DFT results

3R-molybdenum diselenide, +1.5% uniaxial strain along [1-100] by optB86b-vdW → energy relative to the unstrained structure 2.180 meV atom⁻¹, tension-positive uniaxial stress 2.340 GPa
BeO [P42/mnm], +1.2% biaxial strain in the (001) plane by PET-OMat-S+D3(BJ) (machine-learned potential) → energy relative to the unstrained structure 2.706 meV atom⁻¹, average in-plane stress (tensile positive) 5.050 GPa
monoclinic LaLuY₂O₆ [Pm], -0.5% uniaxial strain along [100] by PBEsol → energy relative to the unstrained structure 0.130 meV atom⁻¹, tension-positive uniaxial stress -0.604 GPa
tetragonal ordered K₀.₅Rb₁.₅PtH₂ [P-4m2], -2.4% uniaxial strain along [100] by WC → energy relative to the unstrained structure 1.423 meV atom⁻¹, tension-positive uniaxial stress -0.753 GPa
chalcopyrite ZnGeP2 [I-42d], +3.38% shear strain between [100] and [001] by PBEsol+D3(BJ) → energy relative to the unstrained structure 5.124 meV atom⁻¹, τ 2.156 GPa
tetragonal ordered Ga₀.₂Al₀.₈P₀.₄As₀.₆ [I-4m2], +1.5% uniaxial strain along [110], other dimensions held by GFN1-xTB (tight binding) → energy relative to the unstrained structure 1.437 meV atom⁻¹, tension-positive uniaxial stress 1.404 GPa
CdAlSbSe [R3m], -3% biaxial strain in the (0001) plane by PBEsol+D3(BJ) → energy relative to the unstrained structure 17.45 meV atom⁻¹, average in-plane stress (tensile positive) -3.365 GPa
CsKBe2Br6 [Cm], +0.75% biaxial strain in the (100) plane by r²SCAN → energy relative to the unstrained structure 0.411 meV atom⁻¹, average in-plane stress (tensile positive) 0.263 GPa
cubic Ca₂PdAu [Fm-3m], -1% biaxial strain in the (110) plane by PET-OMat-S (machine-learned potential) → energy relative to the unstrained structure 1.217 meV atom⁻¹, average in-plane stress (tensile positive) -0.858 GPa
L12 Mn3Ge [Pm-3m], -2.4% uniaxial strain along [001] by HSE06 (remark: doubtful) → energy relative to the unstrained structure 2.462 meV atom⁻¹, tension-positive uniaxial stress -1.942 GPa
monoclinic Ba₂Nb₂O₇ [C2/m], -3% uniaxial strain along [010] by mBEEF → energy relative to the unstrained structure 1.568 meV atom⁻¹, tension-positive uniaxial stress -0.727 GPa
monoclinic Ba₂LaNbO₆ [C2/m], +1% uniaxial strain along [010] by PBEsol → energy relative to the unstrained structure 0.669 meV atom⁻¹, tension-positive uniaxial stress 1.346 GPa
Ca4N2ClI [R-3m], -2.4% biaxial strain in the (11-20) plane by r²SCAN → energy relative to the unstrained structure 10.07 meV atom⁻¹, average in-plane stress (tensile positive) -3.357 GPa
rhombohedral Sb₂S₂Se [R-3m], -2.25% biaxial strain in the (0001) plane by HSE06+D3 (remark: doubtful) → energy relative to the unstrained structure 9.434 meV atom⁻¹
δ-AuSn [P63/mmc], -2.4% biaxial strain in the (0001) plane by PET-OMat-S (machine-learned potential) → energy relative to the unstrained structure 9.008 meV atom⁻¹, average in-plane stress (tensile positive) -2.659 GPa
trigonal InGa₂Al₃As₆ [P3m1], +4.5% biaxial strain in the (0001) plane, other dimensions held by GFN1-xTB (tight binding) → energy relative to the unstrained structure 35.48 meV atom⁻¹, average in-plane stress (tensile positive) 5.042 GPa